Simulation summary

Crystal	System	Method	Remark	Fermi level, counted upwards from the conduction band minimum, at which the ion takes two electrons and parts into a neutral O vacancy and a distant ion (charge +1) [eV]
fluorine-on-oxygen substitutional defect in InGaZnO₄ (amorphous)	O site originally coordinated by two Ga at 1.89 and 1.89 Å and one In at 2.20 Å	DD-PBE0	a learned potential made the glass; not checked against measurements; one site in one model; includes a lasting rearrangement of the glass	0.36